formula  space group  system  theory  result  expt.
ordered Cs$_{0.5}$Na$_{0.5}$Cd  R3m  -  vdW-DF3-opt2  ρ$_{calc}$ 4.02 g/cm3; energy relative to competing phases 22 meV atom⁻¹; electronic density of states at the Fermi level N(E$_{F}$) 0.51 per eV per atom  -
CuO$_{2}$Zr$_{4}$  Cmcm  -  r2SCAN  ρ$_{calc}$ 7.21 g/cm3; energy relative to competing phases 52 meV atom⁻¹; cohesive energy E$_{c}$ 6.31 eV atom⁻¹; electronic density of states at the Fermi level N(E$_{F}$) 0.45 per eV per atom  -
α-MnMoO$_{4}$  C2/m  -  r2SCAN+U+rVV10  ρ$_{calc}$ 4.19 g/cm3; energy relative to competing phases 48 meV atom⁻¹  density = 4.05 g/cm³ (monoclinic, 298 K)
BBeMo$_{2}$  Amm2  -  r2SCAN  ρ$_{calc}$ 8.14 g/cm3; energy relative to competing phases -32 meV atom⁻¹; cohesive energy E$_{c}$ 5.75 eV atom⁻¹; electronic density of states at the Fermi level N(E$_{F}$) 0.42 per eV per atom  -
AlO$_{3}$Si  P-31m  -  r2SCAN  ρ$_{calc}$ 3.03 g/cm3; energy relative to competing phases 246 meV atom⁻¹; cohesive energy E$_{c}$ 6.13 eV atom⁻¹  -
ordered Hf$_{0.5}$Zr$_{0.5}$N  P4/mmm  -  r2SCAN  ρ$_{calc}$ 10.46 g/cm3; energy relative to competing phases 64 meV atom⁻¹; cohesive energy E$_{c}$ 7.31 eV atom⁻¹; electronic density of states at the Fermi level N(E$_{F}$) 0.31 per eV per atom  -
F$_{7}$Na$_{2}$Nb  P-1  no spin  r2SCAN  ρ$_{calc}$ 3.49 g/cm3; cohesive energy E$_{c}$ 4.77 eV atom⁻¹  -
Magnéli phase O$_{11}$V$_{6}$  -  -  r2SCAN  ρ$_{calc}$ 4.72 g/cm3; energy relative to competing phases 0 meV atom⁻¹; cohesive energy E$_{c}$ 6.15 eV atom⁻¹; electronic density of states at the Fermi level N(E$_{F}$) 0.27 per eV per atom  -
Fe3PaO8  Cm  -  r2SCAN+U  ρ$_{calc}$ 6.22 g/cm3; energy relative to competing phases 171 meV atom⁻¹; electronic density of states at the Fermi level N(E$_{F}$) 0.12 per eV per atom  -
BaGeO$_{9}$Si$_{3}$  P-6c2  -  r2SCAN  ρ$_{calc}$ 4.03 g/cm3; energy relative to competing phases -18 meV atom⁻¹; cohesive energy E$_{c}$ 6.09 eV atom⁻¹  -
C$_{2}$InZr$_{4}$  Cmcm  -  r2SCAN  ρ$_{calc}$ 6.86 g/cm3; energy relative to competing phases 90 meV atom⁻¹; cohesive energy E$_{c}$ 6.48 eV atom⁻¹; electronic density of states at the Fermi level N(E$_{F}$) 0.45 per eV per atom  -
La$_{4}$P$_{3}$S  Cmmm  -  r2SCAN+rVV10  ρ$_{calc}$ 5.22 g/cm3; energy relative to competing phases 2 meV atom⁻¹; cohesive energy E$_{c}$ 5.86 eV atom⁻¹; electronic density of states at the Fermi level N(E$_{F}$) 0.24 per eV per atom  -
orthorhombic BiFeO$_{3}$  -  -  r2SCAN  ρ$_{calc}$ 8.70 g/cm3; energy relative to competing phases 31 meV atom⁻¹; cohesive energy E$_{c}$ 4.55 eV atom⁻¹  BiFeO3 (R3c): density = 8.4 g/cm³
Ba5Bi3O  Pnma  -  r2SCAN+rVV10  ρ$_{calc}$ 6.16 g/cm3; energy relative to competing phases 55 meV atom⁻¹; cohesive energy E$_{c}$ 3.94 eV atom⁻¹; electronic density of states at the Fermi level N(E$_{F}$) 0.79 per eV per atom  -
monoclinic double perovskite NbO$_{6}$Sr$_{2}$Y  -  -  r2SCAN  ρ$_{calc}$ 5.34 g/cm3; energy relative to competing phases -34 meV atom⁻¹; cohesive energy E$_{c}$ 6.51 eV atom⁻¹  -
YFeCo3B  P6/mmm  -  r2SCAN  ρ$_{calc}$ 7.33 g/cm3; energy relative to competing phases 74 meV atom⁻¹; cohesive energy E$_{c}$ 5.10 eV atom⁻¹; electronic density of states at the Fermi level N(E$_{F}$) 0.68 per eV per atom  -